First-principles data

a free-standing (100) film of 6 cation layers cut from monoclinic (P21/c) Hf0.5Zr0.5O2, Hf and Zr in alternate planes, with 1 NH3 taken up on each face per 27 Å² cell by LDA on r²SCAN+rVV10 geometries (remark: not checked against measurements) => surface energy per unit area (mean of both faces, relative to the crystal and free NH3 at 0 K) 0.81 J m⁻², energy with respect to the bulk monoclinic (P21/c) phase and isolated NH<sub>3</sub> at 0 K 232.6 meV per cation, ΔE<sub>ads</sub> per NH<sub>3</sub> vs. the bare slab (exothermic if negative) -1.888 eV
wurtzite BeO, vacant oxygen site (Va<sub>O</sub>), ground-state structure at each charge state q by HSE06 (remark: not checked against measurements) => relaxation volume ΔV<sub>rel</sub> of the 0 charge state -1.9 Å3, slope of the defect formation energy versus biaxial strain in the (001) plane (tensile positive) for charge state 0 40 meV/%, strain coefficient of the formation energy for uniaxial stress along [100], tension positive, charge state q = 0 15 meV/%
melt-quenched SiO<sub>2</sub> thin film on bcc Mo(211), overlayer of 39 atoms/nm², configurational average (n = 2), 146 Å² surface supercell by r2SCAN (remark: a learned potential made the layer) => mean interatomic distance of bonded Mo–O pairs linking added atoms and substrate 2.16 Å, mean interatomic distance of bonded Mo–Si pairs linking added atoms and substrate 2.75 Å
amorphous Ga-Zn oxide (Ga:Zn = 1:1), H atom (neighbours Zn at 1.77 Å (which has 3 O), Zn at 1.87 Å (4 O); nearest O at 2.51 and 2.60 Å) with the most spin in its sphere at interstitial H (charge 0; as H on metal; nearest metals Zn at 1.8 Å, Zn at 1.9 Å, Zn at 3.0 Å, Ga at 3.2 Å and Zn at 3.3 Å) by r2SCAN (remark: a learned potential made the glass; the structure isn't a minimum in HSE06; this form is never the stable one in HSE06) => atomic s spin population ρ<sub>s</sub> in the PAW sphere 0.191 electrons
H<sub>2</sub>O adsorbate on the W-terminated face of bare WC(0001), molecular adsorbate, areal density 1.14 nm⁻² by vdW-DF2 (remark: the same calculation in r2SCAN+rVV10 missed its lab check) => binding energy to the surface (negative if bound) -0.57 eV
gaseous GaH2(OEt)⁻, doublet, anion of: ethoxodihydridogallium by ωB97X-D3(BJ) => minimum Ga–H distance between central atom and ligand 1.614 Å, maximum centre-to-ligand Ga–H distance 1.627 Å, gallium–oxygen distance 1.891 Å, angle H-Ga-H 115 deg, H-Ga-O bond angle (min.) 106 deg, maximum bond angle θ(H-Ga-O) 107 deg
the reaction Ru(cymene)(chd)* + O* → Ru(cymene)* + cyclo[CH(O)CH2CH2CHCHCH]* on Ru(10-15), chd: 1,3-cyclohexadiene, cymene: p-cymene by harmonic transition-state theory on RPBE//rev-vdW-DF2 (remark: the barrier may be far too high, as the path may not begin at the reactant's lowest pose) => log10(k<sub>f</sub>/s⁻¹) at 200 °C, per site at unit coverages -16.9, log10(k<sub>f</sub>/s⁻¹) at 300 °C, per site at unit coverages -11.6, log10(k<sub>f</sub>/s⁻¹) at 400 °C, per site at unit coverages -7.9, log10 of the site-normalized backward rate constant in s⁻¹ at unit coverages, 300 °C -5.1
wurtzite AlN with Mg on 12.5% of the cation sites and Hf on 12.5% of the cation sites, with the dopants filling adjacent basal planes in turn, stress-free, Al36Mg6Hf6N48 cell by r²SCAN+rVV10 => longitudinal wave velocity along the c axis at constant electric displacement 8.78 km s⁻¹
an extra Al atom in hydrogenated amorphous silicon carbonitride (SiCN:H) with 21% H, charge 0, mean over cells' lowest sites by PBEsol on r²SCAN geometries (remark: not checked against measurements; the glass is a bond-switching model; the guest binds to a flaw of the glass in some cells; an electronic state is unsure) => incorporation energy with respect to bulk Al -1.81 eV, solution energy relative to an isolated Al atom -5.62 eV
amorphous TiO<sub>2</sub> with 4.1 OH/nm², reaction C5H7O2* + H2O → Hacac + OH* at a full inhibitor layer of acetylacetone (enol) (bound by Hacac + OH* → C5H7O2* + H2O; 2.0 per nm²), cell footprint 1.46 nm² by ωB97M-V//r²SCAN+rVV10 (remark: r2SCAN+rVV10 missed its lab check on layers' densities and losses; one patch of a glass that a learned potential made) => ΔE‡ (from the adsorbed state) 0.67 eV, apparent activation energy relative to the separated reactants 0.06 eV, reaction energy to the adsorbed products, relative to the separated reactants -0.03 eV, net reaction energy with reactants and products at infinite separation 0.90 eV, gaseous product desorption energy 0.92 eV
amorphous InGaZnO_x (In/Ga/Zn molar ratio 1/1/2), O atom (bonded to 1 In and 2 Ga; 2.51 Å from the defect) at an O vacancy (charge 0; the missing O was bonded to 1 Ga and 2 Zn; nearest metals Ga at 1.5 Å, Zn at 1.6 Å, Zn at 1.7 Å, Zn at 3.2 Å and Ga at 3.3 Å) by r2SCAN (remark: not checked against measurements; a learned potential made the glass; with the core hole its sign may differ) => initial-state O 1s binding energy relative to the average for oxygen in the defect-free film -0.25 eV, initial-state O 1s core-level binding energy shift relative to the same atom in the defect-free structure -0.01 eV
ceria (CeO2) (Fm-3m), N on O's site by HSE06 (remark: this charge state isn't settled) => nearest-neighbour N–Ce distance, charge state -1 2.30 Å, N off-site displacement, q = -1 0.00 Å
amorphous InGaZnO_x (In/Ga/Zn molar ratio 3/1/2), O atom (bonded to 1 In, 1 Ga and 1 Zn; 3.42 Å from the defect) at an O vacancy holding two H (charge +2; as one H on metal and a hydroxyl; the missing O was bonded to 2 In and 1 Ga; nearest metals In at 2.1 Å, In at 2.4 Å, Ga at 2.4 Å, Ga at 3.2 Å and Zn at 3.5 Å) by r2SCAN (remark: such values missed their lab check; a learned potential made the glass; the sign means little, as η is near 1) => ¹⁷O quadrupole coupling constant (C_Q) 3.44 MHz, quadrupolar asymmetry parameter η<sub>Q</sub> 0.96
F/SiO<sub>2</sub>(0001) (α-quartz, F coverage 9.7 nm⁻²), etch step (*O)SiF3 + CF2(g) → SiF3-CF2-*O (CF2 inserting into the Si-O back bond; once the site has reacted with 1 HF), computational cell spanning 1.44 nm² in the surface plane by HSE06-D3(BJ)//r²SCAN+rVV10 (remark: one edge is a state of the slab's back) => calculated band gap of the thin slab before the reaction step, including surface states 7.74 eV, E<sub>HOMO</sub> (slab, before reaction, vs. vacuum) -10.19 eV, slab LUMO energy vs. vacuum before the reaction step -2.46 eV, calculated E<sub>gap</sub> (thin slab, incl. surface states, TS) 6.97 eV, calculated band gap of the thin slab with adsorbed products, including surface states 7.35 eV
Ti(CH<sub>3</sub>)<sub>2</sub> adsorbed on C49 TiSi<sub>2</sub>(021) with Si termination (a < c < b setting) by optB88-vdW//rev-vdW-DF2 (remark: the same calculation in rev-vdW-DF2 missed its lab check; a bond is so stretched that an adsorbate may be little more than its pieces) => energy of formation from Ti(s), CH<sub>4</sub>(g) and H<sub>2</sub>(g) 0.07 eV
β-Si<sub>3</sub>N<sub>4</sub>(0001) terminated with 6.0 NH<sub>2</sub>/nm² and 6.0 NH/nm², etch step (*N)2(*NH)Si(NH2) + SF4(g) → (*N)2(*NH)SiF + SF3(NH2)(g) (SF4 replacing NH2), simulation cell with a 1.50 nm² cross-section parallel to the surface by r²SCAN+rVV10 => interatomic Si-F distance in the activated complex (bond made by the reaction) 2.00 Å, interatomic N-S distance in the activated complex (bond made by the reaction) 1.78 Å, r(F-S) at the TS, bond broken 2.22 Å, r(Si-N) at the TS, bond broken 1.86 Å, lower bound on the barrier's imaginary frequency along the reaction coordinate at the transition state 185 cm⁻¹